First-principles data

1. (110)-oriented MgZr2Ti surface (space group P4/mmm), 4.3 Å thick layer: SOGGA work function φ 3.55 eV
2. WMo4S4Se6 (space group Cm), sheet, 1 layer: r²SCAN+D3(BJ) cleavage energy Ecl 0.44 J/m2
3. (110)-oriented Y5PdCu4 surface (space group P4/mmm), 9.7 Å thick layer: HISS (remark: doubtful: it includes the strain energy of another functional's geometry) surface formation energy 1.15 J/m2
4. Ca2CdI6 (space group P-31m), neutral native Ca interstitial, 27-atom supercell: DFT (LDA) (remark: doubtful) net magnetic moment of the simulation cell (spin only) 0.130 Bohr magnetons, maximum spin magnetic moment on a single atom 0.025 Bohr magnetons